Simulation summary

crystal; space group; case; theory; remark; result; lab value
HfZrO4; P21; -; derived from HSE06, and from the study of self-trapping (r²SCAN, with the carrier's self-interaction removed), with any spin-orbit correction; -; calculated band gap, with any spin-orbit shift, less the depth of the self-trapped hole's level 4.07 eV; -
K2SiSe4; C2/m, No. 12; -; r²SCAN+rVV10; -; "density 3.35 g/cm³; energy above competing phases 16 meV/atom; cohesive energy 3.47 eV/atom"; -
Ag2ZnIn2S5; Cm, No. 8; (001) facet; r2SCAN; may be polar; surface energy 0.48 J/m2; -
Rh4SnSb3; Pm; -; r2SCAN; -; net moment 0.00 μB/atom; -
Li4Fe3Cr3Sb2O16; Cm, No. 8; -; r2SCAN; -; energy of formation -2.03 eV/atom; -
TiTa2N; P4/nmm; (210) surface; r2SCAN; -; work function 3.75 eV; -
NdNi2Sn2; P4/nmm; (104) surface, no spin; r2SCAN; -; surface energy 1.23 J/m2; -
Sc3InS6; R3; (11-20) surface; band alignment in G0W0 (on r²SCAN's bands); a learned potential puts a cut that couldn't be used 0.38 J/m² lower; "ionisation energy by G0W0 7.52 eV; electron affinity by G0W0 at the most stable face 4.78 eV"; -
LiNbO2; P63/mmc; (0001) surface; the study of adsorption in HSE06 (starting from r²SCAN's structures); at this coverage; adsorption energy of OH by HSE06 -0.22 eV; -
TlCuHfS3; Cmcm, No. 63; -; r²SCAN+rVV10; -; "shear modulus 32 GPa; Young's modulus 79 GPa"; -
AgGaTeSe; I2_12_12_1, No. 24; -; r2SCAN; -; "shear modulus 17 GPa; Young's modulus 46 GPa"; -
RhPd2; I4/mmm, No. 139; (001) facet; RPBE; -; surface energy 1.25 J/m2; -
ZrNb3N6; P2_1/m, No. 11; -; r2SCAN; -; volume 11.0 Å³/atom; -
Ga3SiCN3; P3m1, No. 156; -; HSE06; -; calculated band gap 3.46 eV; -
scheelite SrWO4; -; -; HSE06; -; energy of formation -2.69 eV/atom; formation enthalpy -398.3 kcal/mol (298 K)
Ba3Nb2O7; I4/mmm, No. 139; (001) facet; RPBE; -; adsorption energy of H by RPBE 0.01 eV; -